DFT results

Calculations on NiHfSi3 (Cmmm, orthorhombic) with r²SCAN yield a formation energy of -0.54 eV per atom.